First-principles data

Task: estimate the r2SCAN result for A15 triniobium aluminide.
Answer: D(E) averaged from about 0.4 eV below to about 0.4 eV above E$_F$ 1.188 states/eV per atom

Q: What does PBE+D3(BJ) give for chlorine replacing sulfur (next to 3 Zr) in ZrMoS$_4$ (space group #187) (1 of 16 replaced) (remark: doubtful)?
A: The D(E) averaged from about 0.4 eV below to about 0.4 eV above E$_F$ is 0.273 states/eV per atom.

Q: What does PBE give for Zn$_3$PbSn$_2$As$_6$ (space group #115)?
A: The D(E) averaged from about 0.4 eV below to about 0.4 eV above E$_F$ is 0.082 states/eV per atom.

Task: estimate the PBEsol result for germanium replacing aluminum in NiAl$_2$ (space group #164) (1 of 18 replaced).
Answer: D(E) averaged from about 0.4 eV below to about 0.4 eV above E$_F$ 0.431 states/eV per atom

Q: What does PBEsol give for indium replacing silicon (site 2 of 2) in SnSi$_2$Ge$_3$ (space group #156) (1 of 8 replaced)?
A: The D(E) averaged from about 0.4 eV below to about 0.4 eV above E$_F$ is 0.133 states/eV per atom.

Q: What does PBEsol give for boron replacing fluorine in Li$_2$F (space group #164) (1 of 9 replaced)?
A: The D(E) averaged from about 0.4 eV below to about 0.4 eV above E$_F$ is 0.157 states/eV per atom.

Q: What does PBEsol give for alpha-MoB2 (space group P6/mmm)?
A: The D(E) averaged from about 0.4 eV below to about 0.4 eV above E$_F$ is 0.493 states/eV per atom.

Q: What does LDA give for copper replacing nickel in FeNiB$_2$ (space group #119) (with 25% copper)?
A: The D(E) averaged from about 0.4 eV below to about 0.4 eV above E$_F$ is 0.554 states/eV per atom, the DOS spin polarization near E$_F$ is -19.92 %, the total magnetic moment per cell is 1.574 μ_B and the max. atomic spin moment m$_s$ is 0.501 μ_B.

Task: estimate the PBEsol result for Ti$_2$TaNbRu$_4$ (space group #166).
Answer: D(E) averaged from about 0.4 eV below to about 0.4 eV above E$_F$ 1.118 states/eV per atom

Task: estimate the r2SCAN result for a neutral C vacancy (site 3 of 3) in Ti8C5 (space group R-3m) (26-atom cell).
Answer: D(E) averaged from about 0.4 eV below to about 0.4 eV above E$_F$ 0.541 states/eV per atom

Q: What does r2SCAN give for cobalt replacing nickel in ThNi$_2$B$_2$C (space group #139) (1 of 10 replaced)?
A: The D(E) averaged from about 0.4 eV below to about 0.4 eV above E$_F$ is 0.495 states/eV per atom.

Task: estimate the PBE+D3(BJ) result for Hf$_4$Se$_5$Te$_3$ (space group #8).
Answer: D(E) averaged from about 0.4 eV below to about 0.4 eV above E$_F$ 0.201 states/eV per atom

Q: What does PW91 give for Y$_3$Au$_2$ (space group #127)?
A: The D(E) averaged from about 0.4 eV below to about 0.4 eV above E$_F$ is 1.076 states/eV per atom.

Task: estimate the r2SCAN result for selenium replacing phosphorus in Ti$_2$NP (space group #166) (with 25% selenium) (remark: doubtful: the average over energy may be far from the value at the Fermi level itself, and can even change the other way).
Answer: D(E) averaged from about 0.4 eV below to about 0.4 eV above E$_F$ 0.437 states/eV per atom

Task: estimate the LDA result for a neutral nickel self-interstitial in CoNi$_3$Si$_8$ (space group #47) (cell size N$_{atoms}$ = 24).
Answer: D(E) averaged from about 0.4 eV below to about 0.4 eV above E$_F$ 0.241 states/eV per atom

Task: estimate the r2SCAN+D4 result for SrCu2O3 (space group Pmmn).
Answer: D(E) averaged from about 0.4 eV below to about 0.4 eV above E$_F$ 0.291 states/eV per atom